crystal  symmetry  system  functional  remark  result
Sn2PbCaO6  Amm2, no. 38  at 8 GPa  DFT-PBE  -  unit cell dimension a 4.107 angstrom; unit-cell parameter b 7.947 angstrom; unit cell dimension c 7.926 angstrom; calculated density 7.455 g cm⁻³; mean NN distance 2.138 angstrom; minimum first-shell distance around Pb 2.533 angstrom
TaYO4  P-4m2, no. 115  -  SevenNet-0 (machine-learned potential)  -  lowest zone-center optical phonon frequency (negative if imaginary) -133.7 cm⁻¹
ScAlO3  R-3  at 4.5 GPa  DFT-HSE06  -  theoretical band-gap energy 6.49 eV
Mo2W2Se7Te  P3m1, no. 156  -  GFN1-xTB (tight binding)  -  lowest zone-center optical phonon frequency (negative if imaginary) 14.71 cm⁻¹
CuNbO3  Cmcm  -  DFT-PBEsol  -  E_form -1.93 eV/atom
A15 V3Ge  Pm-3n, no. 223  -  rVV10  -  mean density of states in a window of roughly ±0.2 eV centred on E_F 1.580 states/eV per atom
PdNi3Mn4  Im-3m, no. 229  at 8 GPa  DFT-PBEsol  -  magnetic moment 0.00 μB/atom
CoAsP  Pbca  -  DFT-PBE  -  highest spin moment of any atom 0.000 μB
CuV2S4  Fd-3m  -  DFT-r2SCAN  -  magnetic moment 0.43 μB/atom
A15 SnZr3  -  -  DFT-r2SCAN  without LO-TO splitting  highest Γ-point phonon frequency 237 cm⁻¹
HfV3O8  P-4m2  -  DFT (LDA)  -  mean density of states in a window of roughly ±0.4 eV centred on E_F 0.568 states/eV per atom; electron spin polarization in an energy window around E_F 84.20 %; highest spin moment of any atom 0.843 μB
Ni3V2Sm2Ge3  Ibam, no. 72  -  DFT-PBE  -  E_form -0.30 eV/atom
MgCePd  P-62m  -  PET-OMat-S (machine-learned potential)  -  E_form -0.55 eV/atom
RhIrNiAl  R3m  -  DFT-r2SCAN  doubtful: it includes the strain energy of another functional's geometry  E_form -0.22 eV/atom
HfSrSb2Te2  P4mm, no. 99  ε_biax = -2.25% in the (100) plane  DFT-PBE  -  cell volume per atom 28.6 Å³ per atom
TiSiC2  Cm, no. 8  ε_biax = -1.2% in the (001) plane  DFT-PBE  -  unit cell dimension a 36.42 angstrom; unit-cell parameter b 3.171 angstrom; unit cell dimension c 5.659 angstrom; calculated density 3.560 g cm⁻³; mean NN distance 1.922 angstrom; minimum first-shell distance around C 1.850 angstrom
Ga2Tl2S3Se  Pm, no. 6  -  DFT-PBEsol  doubtful: it includes the strain energy of another functional's geometry  E_form -0.33 eV/atom
ScBi2FeO6  R3  -1% biaxial strain in the (0001) plane  DFT-PBEsol  -  magnetic moment 0.50 μB/atom
Ga4In3P7  R3m, no. 160  ε_biax = -3% in the (0001) plane  PET-OMat-S (machine-learned potential)  -  cell volume per atom 22.2 Å³ per atom
VTi2CrC4  C2/m, no. 12  ε_biax = +1.6% in the (100) plane  DFT-PBEsol  -  mean density of states in a window of roughly ±0.2 eV centred on E_F 0.497 states/eV per atom; strain energy 8.639 meV per atom; avg. in-plane stress (+ = tension) 9.232 GPa
BeAu  R-3m, no. 166  -  PET-OMat-S (machine-learned potential)  -  E_form 0.06 eV/atom
GaBN2  P-6m2, no. 187  -  rev-vdW-DF2  -  cell volume per atom 12.7 Å³ per atom
HfTiO4  I41/amd  -  DFT (LDA)  -  cell volume per atom 9.6 Å³ per atom
Au3SbBi2  P3m1, no. 156  -  DFT-PBEsol  -  calculated density 11.60 g cm⁻³; mean NN distance 2.712 angstrom; unit cell dimension a 3.726 angstrom; unit cell dimension c 13.46 angstrom; ⟨d⟩ from the Au site to its 4 NNs 2.767 angstrom
NiCuRu2  Pmmm, no. 47  ε_biax = +3% in the (001) plane  DFT-PBE  -  mean density of states in a window of roughly ±0.2 eV centred on E_F 1.177 states/eV per atom; mean magnitude of the group velocity on the Fermi surface 3.265 10⁵ m/s
BiSbS3  R3m, no. 160  +1.5% [1-100] uniaxial strain  MACE-MPA-0+D3(BJ) (machine-learned potential)  -  cell volume per atom 24.8 Å³ per atom
AlGa2PAs2  P3m1, no. 156  +1.2% [0001] uniaxial strain  PBE0@PBE  -  theoretical smallest direct gap 2.172 eV
Al2MnCu  P4/mmm  -  DFT-PBEsol  -  magnetic moment 0.54 μB/atom
Zn5CdS3Se3  P3m1, no. 156  +2.25% [1-100]/[11-20] shear strain  DFT-PBE  -  hole conductivity effective mass (directional harmonic mean) 0.331 m_0; strain energy 1.078 meV per atom; shear component of the stress tensor 0.675 GPa
Sn3Sb4  P63/m, no. 176  -  PET-OMat-S (machine-learned potential)  -  C11 15.66 GPa; C12 18.03 GPa; C13 14.71 GPa; C33 35.57 GPa; C44 8.41 GPa
TaTi  Cmmm, no. 65  -  PET-MAD-S 1.6 (machine-learned potential)  doubtful: it relaxed to a cell whose proportions differ from the given one's by over 8%  cell volume per atom 17.6 Å³ per atom
YGaN2  P-4m2  -  PET-OMAD-S (machine-learned potential)  -  cell volume per atom 14.4 Å³ per atom